Computed values

| Crystal | System | Functional | Remark | d_Ru-O (new bond, product state) [Å] | d_O-Al (new bond, product state) [Å] |
|---|---|---|---|---|---|
| amorphous Al2O3 with 7.2 OH per nm² | reaction Ru(acac)3 → Ru(acac)2* + acac* (Ru(acac)3 = tris(acetylacetonato)ruthenium), 2.22 nm² cell | r²SCAN+rVV10 | one patch of a glass that a learned potential made; the slab has a lower form | 2.00 | 1.86 |